Simulation summary

When A15 Mo$_3$Al is calculated with r2SCAN + Boltzmann transport with electron-phonon scattering (remark: this method missed its lab check on Hall coefficients for a constant mean free path; may not be converged), the ordinary weak-field Hall coefficient at 295 K (negative if electron-like) is 0.102 ×10⁻¹⁰ m³/C and the phonon-limited Hall mobility at 295 K is 0.48 cm²/(V s).

We ran optB88-vdW//r2SCAN+rVV10 on the reaction Mo(NtBu)2(NMe2)2 → Mo(NtBu)2(NMe2)* + NMe2* (Mo(NtBu)2(NMe2)2 = bis(tert-butylimido)bis(dimethylamido)molybdenum) at a full inhibitor layer of 3-hexyne (bound by hexyne → C6H9* + ½ H2; 3.4 per nm²), less one molecule per cell, on clean W(110) (supercell area of 1.48 nm²) (remark: not checked against measurements; a higher saddle may lie on the way; the inhibitors move aside, over an unknown barrier) and found that its transition-state energy (relative to the separated reactants) is 2.88 eV, its activation barrier (from the adsorbed state) is 4.03 eV and its shift of the transition-state energy by the inhibitor (inhibited less uninhibited surface, each at its best site) is 7.67 eV.

We ran CCSD(T)//ωB97X-D3(BJ) on the gas-phase dissociative electron attachment e⁻ + SiHMe2 → SiMe2⁻ + H (remark: not checked against measurements) and found that its thermochemical threshold energy at 0 K is 2.34 eV.

We ran PBE0-D3(BJ)/SMD//B3LYP-D4 on the aqueous-phase hydrolysis of the Sn-O linkage by H$_3$O⁺ in the Sn(OH)$_3$-OSn(OH)$_3$ cluster representing SnO$_2$ (no further explicit waters, etchant at 1 mol/L, hydrolysis) (remark: this method missed its lab check; the change with temperature is unreliable; the metal has fewer neighbors than in many solids, so may react far more easily than its film; the metal may hold too few waters; with so few waters the separated reactants lie too high, so the etchant seems too reactive; ωB97M-V's barriers on metals are below measured ones; forms with a further bridge, which can be much lower, were left out) and found that its log10 of the Eyring rate per bond in s⁻¹ (80 °C, 1 mol/L of etchant) is 6.2 and its log10 of the Eyring rate per bond in s⁻¹ (160 °C, 1 mol/L of etchant) is 7.3.

We ran DD-RSH-CAM on molybdenum in an interstitial position in c-BN (remark: a lower state may be missing; a charge may not be stable; this method missed its lab check) and found that its highest stable charge is 4 e.

We ran r2SCAN meta-GGA on Si on O's site in cubic SrTiO3 (Pm-3m) (remark: the perfect host is probably unstable at 0 K) and found that its Bader charge of the Si atom (defect charge +6) is 3.24 e, its Bader charge of the Si atom (defect charge +4) is 1.93 e and its Bader charge of the Si atom (defect charge +2) is 0.99 e.

When random substitution of nitrogen by carbon in tetragonal W$_2$N (I4$_1$/amd) (3.1 defects per 100 lattice sites, i.e. 9% of the N sublattice, static lattice, directionally averaged) is calculated with LDA + Kubo-Greenwood on PBEsol geometries (remark: not checked against measurements; the extrapolation to zero broadening is over 20% unsure; may be somewhat high, as the method gives the perfect crystal a resistivity too), the residual resistivity is 10.1 μΩ cm and the residual resistivity per defect concentration is 3.2 μΩ cm per % of sites.

When polar orthorhombic (Pca21) HfO2 with Al on 3.12% of the cation sites and F on 1.56% of the anion sites (stress-free, one quasi-random Hf31AlO63F cell) is calculated with HSE06 hybrid DFT (remark: not checked against measurements), the Hill bulk modulus is 208 GPa and the Hill shear modulus is 112 GPa.